Calculated properties

Cd1 Se4 Te1 Zn4 in R3m (biaxially strained by -0.8% in the (112̄0) plane) was studied in DFT (r2SCAN), where its lowest q = 0 optical phonon frequency ν_opt (minus sign if imaginary) equals 24.61 cm-1.

C3 Mo4 N1 Ti4 in I4mm was studied in DFT (r2SCAN), where its lowest q = 0 optical phonon frequency ν_opt (minus sign if imaginary) equals 142.5 cm-1.

Within DFT (r2SCAN), GaAl2PSb2 in P3m1 (+3.6% biaxial strain in the (0001) plane) is found to have a lowest q = 0 optical phonon frequency ν_opt (minus sign if imaginary) of 50.76 cm-1.

Within PET-MAD-S 1.6 (machine-learned potential), N2 Sn1 Ti3 in P6₃/mmc is found to have a lowest q = 0 optical phonon frequency ν_opt (minus sign if imaginary) of 59.24 cm-1.

Cl1 Cs1 H1 Rb1 in R3m was studied in DFT-PBEsol, where its lowest q = 0 optical phonon frequency ν_opt (minus sign if imaginary) equals 50.26 cm-1, its average electronic part of the relative permittivity equals 2.705, its n_∞ (orientational average) equals 1.645 and its optical anisotropy Δn (n_e − n_o) equals 0.004.

Al1 Ta2 W1 in Fm3̄m was studied in DFT-PBEsol, where its lowest q = 0 optical phonon frequency ν_opt (minus sign if imaginary) equals 102.5 cm-1.

cubic CaSiO₃ perovskite was studied in MACE-MPA-0+D3(BJ) (machine-learned potential), where its lowest q = 0 optical phonon frequency ν_opt (minus sign if imaginary) equals 238.8 cm-1.

Within DFT-PBEsol, Ruddlesden-Popper Ba₂SnO₄ (+1.5% [100] uniaxial strain) is found to have a lowest q = 0 optical phonon frequency ν_opt (minus sign if imaginary) of 84.14 cm-1, an orientation-averaged phonon thermal conductivity at room temperature of 4.016 W/(m K), an in-plane (⊥ c) lattice thermal conductivity at room temperature of 4.231 W/(m K), a lattice thermal conductivity in the c direction at room temperature of 3.587 W/(m K) and a lattice thermal conductivity (κ_xx + κ_yy + κ_zz)/3 at room temperature with one isotope per element of 4.030 W/(m K).